Computed values

AgAlSeS [Pmm2] / r2SCAN+rVV10 / V/N 22.5 Å³/atom
FeMg4O5 [C2/m] / r2SCAN+U / ρ_calc 4.07 g/cc / energy above the lowest-energy combination of other phases 9 meV atom⁻¹